Simulation summary

formula & space group & system & functional & average nearest-neighbor distance [Å] & film thickness (nucleus to nucleus) [Å] & shortest interatomic distance d$_{min}$ [Å] \\
\hline
In$_5$As$_3$Sb$_2$ & R3m, No. 160 & (11$\bar{2}$0)-oriented surface, 4.4 Å thick & DFT-PBEsol & 2.635 & 3.126 & 2.591 \\
Ni$_2$TlS$_2$ & I4/mmm, No. 139 & (101)-oriented surface, 7.1 Å thick & DFT (r2SCAN) & 2.301 & 6.269 & 2.093 \\
Na$_2$LiSbO$_4$ & P$\bar{6}$m2, No. 187 & (11$\bar{2}$0)-oriented surface, 9.0 Å thick & DFT-PBEsol & 1.993 & 8.465 & 1.815 \\
RbAu$_4$In$_2$ & I4/mcm, No. 140 & (101)-oriented surface, 9.1 Å thick & DFT-PBEsol & 2.813 & 8.340 & 2.661 \\